When C₅H₅FIN (P2₁/m) is calculated with HSE06+D3, the lattice parameter along the a axis is 6.799 Å, the unit-cell parameter b is 6.319 Å, the c is 8.732 Å, the crystallographic density Dx is 2.062 g/cc, the average nearest-neighbour interatomic distance is 1.209 Å and the lattice parameter β (conventional cell) is 105.0 °.
We ran r2SCAN meta-GGA on Sr₂SiCN₄ (C2/m) and found that its ΔHf is -0.82 eV atom⁻¹.
When Ta₂Mn₃Al (P4/mmm) (-1.2% (110) biaxial strain) is calculated with optB86b-vdW, the magnetic moment is 0.27 μB per atom.
We ran r2SCAN meta-GGA on HfSiO4 (I41/amd) (+0.5% uniaxial strain along [001]) and found that its theoretical minimum vertical band gap is 6.412 eV.
When CoNi3Au3In3 (P3m1) is calculated with DFT (PBEsol), the magnetic moment is 0.02 μB per atom.
When Y2Pt2O5 (P42/m) is calculated with r2SCAN meta-GGA (remark: doubtful), the directional harmonic mean hole mass ⟨1/mh*⟩⁻¹ is 3.855 m₀.
When Cu2ZnSiS4 (Pmn21) (+1.5% uniaxial strain along [010]) is calculated with DFT (PBEsol), the theoretical minimum vertical band gap is 1.343 eV. As measured, unstrained Cu2ZnSiS4 (wurtz-stannite, Pmn21) has a smallest direct gap of 3.32 eV (300 K).
We ran DFT (PBEsol) on ordered CdSnAs₀.₅Sb₁.₅ (C2) (-2.25% (100) biaxial strain) and found that its cell volume per atom is 32.0 Å³/atom.
We ran PET-OMAD-S (machine-learned potential) on La₂OsRhSi₄ (Amm2) (uniaxial strain ∥ [100]: -2%) and found that its strain energy is 3.349 meV per atom and its stress along the uniaxial loading direction (positive for tension) is -2.929 GPa.
When CoNiAlSi₂ (P2/c) is calculated with DFT (PBEsol), the cell volume per atom is 12.3 Å³/atom.
When C₇H₅As (Pc) is calculated with HSE06+D3 (remark: doubtful), the directional harmonic mean hole mass ⟨1/mh*⟩⁻¹ is 1.976 m₀.
When NbMoCo (Cm) (under 5 GPa pressure) is calculated with r²SCAN+rVV10, the cell volume per atom is 14.2 Å³/atom.